Calculated properties

Si vacancy with added H near the interface of HfO2/SiO2 on Si0.75Ge0.25(001) strained to Si, 3.1 Å inside Si0.75Ge0.25 from interface 1, the top Si0.75Ge0.25 (001) surface capped by SiO2 | HSE06 (remark: one site in one model; the defect moves or rebonds away from this site; not checked against measurements) | binding energy (positive if bound) relative to a free H atom (charge -2 before and after): 2.35 eV | binding energy (positive if bound) relative to a free H atom (Fermi level at mid-gap of Si0.75Ge0.25): 3.08 eV | binding energy (positive if bound) relative to a free H atom (Fermi level at the CBM of Si0.75Ge0.25): 2.62 eV
C on Si's site with added H near the interface of nitrided SiO2 on the polar faces of 4H-SiC, 5.8 Å into 4H-SiC from interface 1, Si face (0001) of 4H-SiC against nitrided SiO2 | HSE06 (remark: one site in one model; not checked against measurements) | binding energy (positive if bound) relative to a free H atom (charge +1 before and after): 3.61 eV | binding energy (positive if bound) relative to a free H atom (charge 0 before and after): 2.05 eV | binding energy (positive if bound) relative to a free H atom (charge -1 before and after): 2.85 eV | binding energy (positive if bound) relative to a free H atom (Fermi level at the VBM of 4H-SiC): 3.51 eV | binding energy (positive if bound) relative to a free H atom (Fermi level at mid-gap of 4H-SiC): 2.05 eV | binding energy (positive if bound) relative to a free H atom (Fermi level at the CBM of 4H-SiC): 2.51 eV